CoPdSi2Zr (space group F222) by RPA@r²SCAN => ΔE_mix vs. I4/mmm Co2ZrSi2 and I4/mmm Pd2ZrSi2 51.55 meV atom⁻¹